Compound  System  Functional  Remark  Result
SiH$_2$Cl adsorbed on the Si-terminated TaSi$_2$(10-12) surface pre-covered by 9.2 Cl nm⁻²  1.53 nm² cell  rev-vdW-DF2  the surface itself rearranges; the layer rearranges into a higher form than its reference, and a lower one may exist; the layer has a lower arrangement that the search missed; may include a further rebuilding of the surface; the layer is metastable  Bader charge on the adsorbate (net) 0.10 e; work function change upon adsorption, ΔΦ 0.07 eV; largest harmonic frequency of the adsorbed species 2207 1/cm
Al(C2H5)Cp adsorbed on Al-terminated D023-ZrAl3(110)  -  rev-vdW-DF2  some starts fell apart, so it may be short-lived  Bader charge on the adsorbate (net) -0.46 e; ΔΦ upon adsorption (1 adsorbate per 1.47 nm²) -0.29 eV; largest harmonic frequency of the adsorbed species 3142 1/cm